According to r2SCAN, Be on In's site next to N on P's site in zinc-blende InP (F-43m) (charge +2, Cs symmetry, local vibrational mode: the 2nd highest of 9 found about its light atoms) has a fractional contribution of the defect's beryllium atom to the kinetic energy of the mode of 0.43, a fractional contribution of the defect's nitrogen atom to the kinetic energy of the mode of 0.29, a fraction of the mode's kinetic energy on a P atom 1.62 Å from the defect's N atom of 0.28 and an angular deviation from ⟨100⟩ of the motion of the beryllium atom in the defect of 21 °.
According to r2SCAN, N_O-Zr_Sc in cubic scandium(III) oxide (Ia-3) (charge 0, C1 symmetry, local vibrational mode: the only one) has a fractional contribution of the defect's nitrogen atom to the kinetic energy of the mode of 0.63 and an angular deviation from ⟨110⟩ of the motion of the nitrogen atom in the defect of 9 °.
According to r2SCAN, the point defect Li_Ga in wurtzite gallium(III) nitride (charge -2, C3v symmetry, local vibrational mode: the 6th highest of 7, 2-fold degenerate, in a phonon gap) has a fractional contribution of the defect's lithium atom to the kinetic energy of the mode of 0.30, a highest single-atom kinetic energy fraction of the mode among 3 N neighbors at 2.02 Å from the defect Li atom of 0.13, a fractional contribution to the mode's kinetic energy from the 2nd largest contributor of 3 nitrogen atoms 2.02 Å from the defect's lithium of 0.12, a KE(N)/KE(mode) for N at 2.02 Å from defect Li (3rd highest ratio of 3 such atoms) of 0.11, a modal KE fraction (nearby Ga, higher value of 2) of 0.03 and a normalised kinetic energy distribution (KED) weight of the Ga atom contributing less to the mode out of 2 nearby of 0.03.
According to r2SCAN, interstitial C in C (Fd-3m) (charge +1, D2 but nearly D2d symmetry, local vibrational mode: the highest of 2, mainly a stretch of C-C) has a fractional contribution of the defect's carbon atom to the kinetic energy of the mode of 0.50, a fraction of the mode's kinetic energy on one C atom 1.28 Å from the defect C atom of 0.49 and an angular deviation from ⟨100⟩ of the motion of the carbon atom in the defect of 2 °.
At the r2SCAN level, a vacancy of As next to interstitial H in CuAu-I ordered InGaAs2 (P-4m2) (In and Ga in alternate (001) planes (the real alloy is mostly random), charge +2, C2v symmetry, local vibrational mode: the highest of 3, an asymmetric In-H-In stretch) (remark: the structure may be metastable in r2SCAN) shows a fractional contribution of the defect's hydrogen atom to the kinetic energy of the mode of 1 and a polar angle θ of the displacement relative to c (defect H) of 90 °.
According to r2SCAN, Ti_In-O_i in cubic indium sesquioxide (charge -1, C1 symmetry, local vibrational mode: the highest of 4) has a fractional contribution of the defect's oxygen atom to the kinetic energy of the mode of 0.58, a mode kinetic energy fraction on O at 2.44 Å from the defect's O of 0.17, a fraction of the mode's kinetic energy on a Ti atom 1.79 Å from the defect's O atom of 0.08, a mode kinetic energy fraction on O at 2.48 Å from the defect's O of 0.08, a mode kinetic energy fraction on O at 2.62 Å from the defect's O of 0.03 and a mode kinetic energy fraction on O at 2.38 Å from the defect's O of 0.02.
At the r2SCAN level, C_Si-Ga_Si in 4H-carborundum (4H polytype, charge -1, Cs symmetry, local vibrational mode: the highest of 4, mostly of atoms other than the defect's C, in a phonon gap) shows a mode kinetic energy fraction on the largest contributor of the 3 C neighbors 1.69 Å from the defect's C of 0.18, a fraction of the mode's kinetic energy on one C atom 1.62 Å from the defect C atom of 0.14, a mode kinetic energy fraction on the 2nd largest contributor of the 3 C neighbors 1.69 Å from the defect's C of 0.11, a fraction of the mode's kinetic energy on one C atom 1.69 Å from the defect C (3rd largest among 3 such atoms) of 0.08, a modal KE fraction (nearby C, higher value of 2) of 0.08 and a normalised kinetic energy distribution (KED) weight of the C atom contributing less to the mode out of 2 nearby of 0.06.
According to r2SCAN, O_As-V_Ga in zinc-blende gallium(III) arsenide (F-43m) (charge 0, C3v symmetry, local vibrational mode: the only one, 2-fold degenerate) (remark: another spin is lower in r2SCAN) has a fractional contribution of the defect's oxygen atom to the kinetic energy of the mode of 0.92, a fraction of the mode's kinetic energy on a Ga atom 2.00 Å from the defect's O atom of 0.02, a greater of the fractional contributions to the mode kinetic energy from the 2 Ga neighbours 2.01 Å away from the O of the defect of 0.02 and a fraction of the mode's kinetic energy on a Ga atom 2.01 Å from the defect's O atom (smaller fraction of 2 such atoms) of 0.02.